Task: estimate the r²SCAN ΔSCF result for an O atom (neighbours Zn at 1.95 Å (which has 3 O), Zn at 1.96 Å (4 O), Zn at 1.98 Å (5 O), Zn at 1.99 Å (4 O); 2.65 Å from the defect) at an O vacancy (charge 0; the missing O was bonded to 1 Ga and 3 Zn; nearest metals Zn at 1.4 Å, Ga at 1.7 Å, Zn at 1.9 Å, Zn at 2.4 Å and Zn at 3.4 Å) in amorphous ternary oxide containing gallium and zinc in a mole ratio of 1 to 2 (remark: not checked against measurements; a learned potential made the glass).
Answer: O 1s binding energy relative to the average for oxygen in the defect-free film -0.54 eV

Task: estimate the PBEsol (partly with r²SCAN force constants) + T-matrix and Boltzmann transport result for manganese substituting for gallium (Mn_Ga) in monoclinic gallium oxide (Ga octahedral site, q=+1, 3 unpaired spins, no phonon scattering by free carriers, 1E20 cm-3) (remark: the same calculation in r2SCAN missed its lab check on dopants that give free carriers; the defect's scattering is probably a little low; leaves out scattering by the defect's spin or reorientation; the longest shear waves are probably too slow).
Answer: defect contribution to the mean phonon scattering rate at 1 THz 0.085 ns⁻¹